Simulation summary

## additional aluminum atom in the amorphous GeO₂ matrix, mean over cells' lowest sites
r2SCAN meta-GGA results
remark: not checked against measurements; a learned potential made the glass
(3+/+) level relative to the valence band maximum: 0.99 eV

## wurtzite GaN in P6₃mc, vacant N lattice site, charge +3, no free-carrier scattering, averaged over directions
PBEsol (partly with r²SCAN force constants) + T-matrix and Boltzmann transport results
remark: the same calculation in r2SCAN missed its lab check on dopants that give free carriers; the defect's scattering is probably a little low; a lower structure may have been missed; this charge state may not be the stable one
defect density required to reduce the lattice thermal conductivity by 10% at room temperature: 4.1e+18 per cm³
defect density required to reduce the lattice thermal conductivity by 50% at room temperature: 5.8e+19 per cm³

## the gas-phase abstraction Ru(EtCp)(dmpd) + CH3 → Ru(cyclo[C(CH2CH2)CHCHCHCH])(dmpd) + CH4, dmpd: 2,4-dimethylpentadienyl
PBE0-D3(BJ)//ωB97X-D3(BJ) results
remark: the same calculation in ωB97M-V missed its lab check on activation energies
ΔH‡(298 K) relative to separated reactants on the doublet surface: 39.1 kJ/mol

## surface reaction MoO(C₂H₄)Cl₂_ads → MoOCl₂_ads + C₂H₄_ads over Mo(110)
harmonic transition-state theory on RPBE//rev-vdW-DF2 results
remark: further bonds break past the saddle
decadic logarithm of the forward rate coefficient in s⁻¹ at 200 °C: 7.5
decadic logarithm of the forward rate coefficient in s⁻¹ at 300 °C: 8.5
decadic logarithm of the forward rate coefficient in s⁻¹ at 400 °C: 9.2
common logarithm of the rate constant of the back reaction in s⁻¹ per site, at 300 °C and unit coverages: 4.8

## originally adsorbate-free amorphous InGaZnO₄ following oxygen-to-fluorine exchange (7.7 O removed per nm², 2 F added per O removed), removal of one surface atom as InF3(g), 1.16 nm² cell
RPBE//r²SCAN+rVV10 results
remark: not checked against measurements; a rebuilt layer, which a real surface needn't reach; an upper bound; one patch of a glass that a learned potential made
lowest-energy removal cost among the sites examined, any ligands taken off the surface: 3.23 eV

## fcc Ir, Ti–vacancy pair (Ti_Ir–V_Ir), in the lowest form on its migration path
RPBE results
remark: a rival form or path lies close; the same calculation in PBEsol missed its lab check
minimum principal component of the elastic dipole tensor (positive = expansive): -11.4 eV
second-largest principal component of the elastic dipole tensor (positive if the defect expands the lattice): -9.4 eV
highest principal component of the elastic dipole tensor, P_max (positive for expansion of the host): -8.4 eV

## hydroxylated MgO(111), with 13.1 bridging OH per nm², band of the antisymmetric Mo-O stretch of O bonded to Mo (one mode per cell) at the reacting site after the step O-H* + MoO2Cl2 → O-MoO2Cl* + HCl, 0.9 nm² cell
DFT (PBEsol) results
remark: the product may have lower forms
⟨d⟩ of the stretching bonds: 1.710 Å

## the aqueous cleavage of the Si-N bond of Si(OH)3-NH2 (a cluster model of silicon nitride) by OH⁻, 3 further explicit waters, etchant at 1 mol/L, associative path
r²SCAN-D4/SMD//B3LYP-D4 results
remark: this method missed its lab check; the change with temperature is unreliable; ωB97M-V's Si-N barriers are far below those from measured etch rates
log10 of the per-bond transition state theory rate in s⁻¹ at 80 °C in 1 M etchant: 5.4

## gas-phase dissociation MoO2EtCl → MoO2Et + Cl
ωB97M-V//ωB97X-D3(BJ) results
remark: not checked against measurements
bond strength (BDE, 0 K): 4.22 eV

## amorphous HfO₂ with 6.7 OH/nm², reaction C4H7O2* + H* → C3H8 + CO2* at a full inhibitor layer of butanoic acid (bound by nPrCOOH + OH* → C4H7O2* + H2O; 5.0 per nm²), 1.19 nm² cell
rev-vdW-DF2//r²SCAN+rVV10 results
remark: r2SCAN+rVV10 missed its lab check on layers' densities and losses; one patch of a glass that a learned potential made
barrier height: 2.91 eV

## hydrogen interstitial (H_i) in a-In-Ga-Zn-O with In:Ga:Zn = 1:1:4, 156-atom sample no. 3
r2SCAN meta-GGA results
remark: a learned potential made the glass; the activation energy is too high, to judge by measurements
long-range E_m from the lowest-energy site in the +1 charge state: 1.20 eV

## B at the grain boundary of a Σ7 (321)[1̄11] symmetric tilt bicrystal of fcc Rh, 1.23 solute atoms per nm²
DFT (PBEsol) results
remark: the same calculation in r2SCAN missed its lab check
ΔE_seg of the lowest-energy segregation site vs. the most stable bulk Rh site (negative = favourable): -1.30 eV